{"formula": "cubic Ir(100) deposited on cubic MnSe(100)", "xc": "r2SCAN+rVV10 with HSE06 band edges", "remark": "this method failed a lab check: a barrier's change between two metals on one substrate", "Φ_Bn [eV]": 0.94, "Φ_Bp [eV]": 1.25}
{"formula": "Pt(111) on a Zr-ended SrZrO3(010) substrate", "xc": "r2SCAN+rVV10", "remark": "this method failed a lab check: a work of adhesion's change between two substrates", "W_sep [J m⁻²]": 1.42, "work of adhesion (lesser of the work of separation and twice the metal surface energy) [J m⁻²]": 1.42, "equilibrium wetting angle θ_eq [deg]": 109}
{"formula": "AuPb2/Si(001)", "xc": "r2SCAN with HSE06 band edges", "remark": "this method failed its lab check", "Φ_Bn [eV]": 0.66, "Φ_Bp [eV]": 0.46}
{"formula": "WTeSe/ZrS2 bilayer", "xc": "HSE06 with r2SCAN's spin-orbit shift", "computed energy gap of the bottom layer [eV]": 1.981, "computed energy gap of the top layer [eV]": 1.493}
{"formula": "Rh(111) on a HfSi2(101) substrate", "xc": "r2SCAN+rVV10", "interfacial separation [angstrom]": 1.60}
{"formula": "orthorhombic ZrSi(111) deposited on rhombohedral ZnSnO3(11-20)", "xc": "r2SCAN+rVV10 with HSE06 band edges", "remark": "this method failed a lab check: a barrier's change between two metals on one substrate", "Φ_Bn [eV]": -0.20, "Φ_Bp [eV]": 3.35}
{"formula": "Li as an interstitial at the interface of GaP on Si(001)", "case": "1.69×10¹⁴ per cm²", "xc": "r²SCAN", "E_seg (from bulk Si) [eV]": 0.02, "energy to transfer the dopant from the GaP interior to the interface [eV]": -0.36, "dopant energy difference (GaP interior minus Si interior) [eV]": 0.37}
{"formula": "TiN(001) on CaTiO3(100) (orthorhombic perovskite structure)", "xc": "r2SCAN+rVV10", "remark": "this method failed a lab check: a work of adhesion's change between two substrates", "W_sep [J m⁻²]": 1.49, "work of adhesion (lesser of the work of separation and twice the metal surface energy) [J m⁻²]": 1.49, "equilibrium wetting angle θ_eq [deg]": 99}
{"formula": "tetragonal MgF2(100)/orthorhombic TlF3(010) stack", "xc": "r2SCAN+rVV10", "W_sep [J m⁻²]": 1.18, "shortest interfacial contact distance [angstrom]": 2.00, "interfacial dipole [eV]": 0.40}
{"formula": "orthorhombic Nb3B4(001)/tetragonal AlGaAs2(112) [zincblende (110)] stack", "xc": "r2SCAN+rVV10", "shortest interfacial contact distance [angstrom]": 2.59, "interfacial dipole [eV]": -0.49}
{"formula": "LaZn on GaN(10-10)", "xc": "r2SCAN with HSE06 band edges", "remark": "this method failed its lab check", "Φ_Bn [eV]": 1.02, "Φ_Bp [eV]": 2.13}
{"formula": "orthorhombic Ca2Ge(100)/anti-Ruddlesden–Popper Ca4Bi2O(001) stack", "xc": "r2SCAN+rVV10", "W_sep [J m⁻²]": 1.05, "shortest interfacial contact distance [angstrom]": 2.99, "interfacial dipole [eV]": -1.49}
{"formula": "TiN(001) on a B-ended HfB2(0001) substrate", "xc": "r2SCAN+rVV10", "W_sep [J m⁻²]": 2.82, "work of adhesion (lesser of the work of separation and twice the metal surface energy) [J m⁻²]": 2.82, "equilibrium wetting angle θ_eq [deg]": 54, "interfacial separation [angstrom]": 2.33}
{"formula": "Fm-3m BaF2(111) on I4/mmm WSi2(110)", "xc": "r2SCAN+rVV10", "remark": "this method missed its lab check", "high-frequency relative permittivity ε_∞ of the film normal to the interface": 2.30}
{"formula": "Si1−xGex (x = 0.375)/Ge heterojunction (substrate: Si0.25Ge0.75(110))", "xc": "HSE06 with spin–orbit coupling", "conduction band offset ΔE_c (positive if lower in the first layer) [eV]": 0.202, "valence band offset ΔE_v (positive if lower in the second layer) [eV]": -0.495, "computed energy gap of the first layer [eV]": 0.939, "computed energy gap of the second layer [eV]": 0.646}
{"formula": "AlSb/AlxGa1−xSb (x = 0.125) heterojunction (substrate: GaSb(001))", "xc": "HSE06 with spin–orbit coupling", "conduction band offset ΔE_c (positive if lower in the first layer) [eV]": -0.352, "valence band offset ΔE_v (positive if lower in the second layer) [eV]": -0.387, "computed energy gap of the first layer [eV]": 1.456, "computed energy gap of the second layer [eV]": 0.716}